According to DFT (PBEsol), marcasite-type iron diselenide (space group #58) has a conduction-band effective mass of 1.26 m_0.
At the HSEsol level, σ-dinickel diphosphate (-1% biaxial strain in the (001) plane) (remark: not the ground state) shows a computed band gap of 4.90 eV.
According to PET-OMAD-S (machine-learned potential), CaLa2Hf (space group P-3m1) (remark: without LO-TO splitting) has a highest phonon wavenumber at q = 0 (without LO–TO splitting) of 123 cm⁻¹.
At the PET-OMAD-S (machine-learned potential) level, ZrTiSiGe (space group #6) (remark: without LO-TO splitting) shows a highest phonon wavenumber at q = 0 (without LO–TO splitting) of 372 cm⁻¹.
According to r2SCAN meta-GGA, CaNi₄O₆ (space group #63) has a magnetization M of 0.55 μB per atom.
At the DFT-LDA level, marcasite ferrous disulfide (space group #58) shows a lowest optical-branch frequency at the BZ center (negative for an imaginary mode) of 212.9 cm⁻¹.
According to DFT (PBE), Ca2Ta2O7 (space group Fd-3m) (remark: doubtful: it includes the strain energy of another functional's geometry) has a formation enthalpy of -3.11 eV per atom.
At the revPBE level, AgCuAl₄ (space group #65) shows a near-Fermi-level density of states (DOS, window half-width ≈ 0.2 eV) of 0.302 states/eV per atom.